When the point defect Ta_Sn in tetragonal rutile stannic oxide (charge +1) is calculated with r2SCAN, the distance between Ta and its 4 nearest O neighbours is 2.00 Å, the radial force constant kr between Ta and each of its 4 nearest O neighbours is 7.6 eV/Å², the Ta–O distance (5th to 6th nearest O atoms) is 2.01 Å and the Ta–O stretching force constant for the 5th to 6th nearest O atoms is 6.3 eV/Å².
We ran r2SCAN on Ta on Zn's site in ZnInGaO4 (R3m) (ordered model, charge +3) and found that its distance between Ta and its 3 nearest O neighbours is 1.88 Å, its radial force constant kr between Ta and each of its 3 nearest O neighbours is 23.6 eV/Å², its distance between Ta and its 4th closest O neighbour is 1.89 Å, its Ta–O stretching force constant for the 4th nearest O atom is 20.9 eV/Å², its distance between Ta and its 5th closest O neighbour is 2.32 Å and its Ta–O stretching force constant for the 5th nearest O atom is -0.2 eV/Å².
We ran r2SCAN on the point defect Ta_Hf in baddeleyite-type hafnium dioxide (charge +1) and found that its distance between Ta and its 4th closest O neighbour is 2.07 Å, its Ta–O stretching force constant for the 4th nearest O atom is 4.6 eV/Å², its distance between Ta and its 5th closest O neighbour is 2.08 Å, its Ta–O stretching force constant for the 5th nearest O atom is 5.1 eV/Å², its distance between Ta and its 6th closest O neighbour is 2.18 Å and its Ta–O stretching force constant for the 6th nearest O atom is 1.4 eV/Å².
We ran HSE06 on the point defect Ta_Zn in wurtzite zinc(II) oxide (#186) (charge +3) and found that its distance between Ta and its 4 nearest O neighbours is 1.87 Å and its radial force constant kr between Ta and each of its 4 nearest O neighbours is 25.8 eV/Å².